DFT results

compound, space group, theory, "electrons per atom (filled shells, Ba 5p)", "band centre from the valence band top (filled shells, Ba 5p) [eV]", "electrons per atom (filled shells, Re 5d)", "band centre from the valence band top (filled shells, Re 5d) [eV]", "electrons per atom (filled shells, B 2p)", "band centre from the valence band top (filled shells, B 2p) [eV]"
Ba4Re2O9(BO3), "Cm, #8", r2SCAN, 5.9, -12.76, 3.9, -6.83, 1.0, -5.74